Calculated properties

DFT-LDA gives tetragonal NiTi2W(110) in P4/mmm (film thickness 10.9 Å) a mean density of states in a window of roughly ±0.2 eV centred on EF of 1.207 states/eV per atom.

r2SCAN meta-GGA gives monoclinic As4Ba3Si2 in C2/c a formation energy per atom of -1.00 eV atom⁻¹.

HSE06 hybrid DFT gives orthorhombic BiCa2CdSb(100) in Cmc2_1 (film thickness 7.0 Å) a calculated Eg (direct) of 0.583 eV.

HSE06 hybrid DFT predicts that BaSrO2 in Cmmm (remark: doubtful: two programs disagree under PBEsol) has an avg. NN distance rNN of 2.451 Å.